According to r²SCAN, the point defect N_{i} (q = 0) in AlB2-type TiB2 (supercell of 24 atoms, under titanium-rich conditions) has an energy of formation of 4.79 eV.
At the GGA-PBEsol level, the point defect Vac_{Au} (q = 0) (next to 9 Au and 3 Sn) in Au5Sn (R32, No. 155) (supercell of 24 atoms, under gold-rich conditions) (remark: doubtful) shows an energy of formation of 0.37 eV.
At the GGA-PBEsol level, the point defect Vac_{Ge} (q = 0) (next to 1 Si and 3 Sn) in ordered Sn0.25Si0.25Ge0.5 (R3m, No. 160) (28-atom cell, μi = μi(pure element)) shows an energy of formation of 1.24 eV.
According to optB88-vdW, the point defect Vac_{Pt} (q = 0) (site 1 of 3) in SnPt3S2Se6 (P3m1, No. 156) (36-atom cell, μi = μi(pure element)) (remark: doubtful: it includes the strain energy of another functional's geometry) has an energy of formation of 3.53 eV.